Calculated properties

BaLaRu2Ge2 (space group P4mm) by vdW-DF-C09 → density of states within about 0.2 eV of the Fermi level 0.725 states/eV per atom
Mo₂H (space group No. 12) by DFT-PBEsol → density of states within about 0.2 eV of the Fermi level 0.721 states/eV per atom, mean Fermi velocity 4.967 10⁵ m/s, Drude plasma energy (mean over directions) 7.148 eV, resistivity times mean free path, ρλ (mean over directions) 5.639 10⁻¹⁶ Ω m²
Ta2IrCo3 (space group R-3m) by DFT-PBEsol → density of states within about 0.2 eV of the Fermi level 1.332 states/eV per atom, spin polarisation near the Fermi level -21.95 %, shear modulus (Hill average) 131.8 GPa, Young's modulus (Hill average) 341.5 GPa, elastic constant C11 484.5 GPa, elastic constant C12 188.5 GPa
GaAlNAs (space group No. 17), +2% biaxial strain in the (010) plane by DFT-PBEsol (remark: doubtful: the average over energy may be far from the value at the Fermi level itself, and can even change the other way) → density of states within about 0.2 eV of the Fermi level 0.177 states/eV per atom